Computed values

- GaAs(110) with one OH on each top Ga and one H on each top As, recoil ejection of OH from the surface, one run with OH recoiling as a unit at an initial 4.743 eV along the outward normal, bound to the surface by 1 O–Ga bond, its O starting 0.49 Å below the uppermost atom, 1.35 nm² supercell at 0 K: r2SCAN molecular dynamics Δr$_{max}$ of the slab atoms as the ejected OH comes clear 0.75 angstrom
- rearranged form of amorphous InGaZnO4 with OH, recoil ejection of OH from the surface, kick along the outward normal to the group OH as a whole, which has 2 O-Zn bonds to the surface and whose O lies 0.61 Å below the highest atom, 1.16 nm² cell at 0 K, one trajectory after a recoil of 5.342 eV: r2SCAN molecular dynamics (remark: a learned potential made the glass) Δr$_{max}$ of the slab atoms as the ejected OH comes clear 0.68 angstrom
- amorphous HfO$_{2}$ with 6.7 OH per nm², then with OH replaced by Cl at 6.7 per nm², recoil ejection of HfCl4 from the surface, E$_{kick}$ = 11.8 eV away from the surface along its normal, on HfCl$_{4}$ as a whole incl. bridging ligands, single run, 2 Hf-O and 4 Cl-Hf anchoring bonds, Hf 2.37 Å below the topmost atom, 1.19 nm² cell, 0 K: r2SCAN molecular dynamics (remark: a learned potential made the glass) Δr$_{max}$ of the slab atoms as the ejected HfCl$_{4}$ comes clear 1.82 angstrom
- clean Ge(100)-p(2×2) (buckled dimers) + 1.6 HF/nm², recoil ejection of GeF from the surface, 1.28 nm² cell, 0 K, one simulation of a 6.676 eV kick along the outward normal to the whole GeF unit, which is anchored by 3 Ge-Ge bonds and whose Ge sits 1.68 Å below the top atom: r2SCAN molecular dynamics Δr$_{max}$ of the slab atoms as the ejected GeF comes clear 1.35 angstrom